formula, system, functional, remark, "core-level Ti 2p3/2 binding energy (from the Fermi level, calibrated to one measured line) [eV]"
bare TiN(100) surface, "surface Ti atom (bonded to 5 N, and to Cl of the adsorbate; level with the adsorbate-free surface's top heavy atom; one of 2 alike) beside intact adsorbed SOCl2, surface concentration Γ = 0.86 nm⁻²", PBEsol ΔSCF on r2SCAN+rVV10 geometries, "its lab check passed, but had no case like this; partly dissociated, with a bond stretched by over 18%; its calibration, in a metal, may not carry over; at best metastable, as a reacted form is lower", 454.99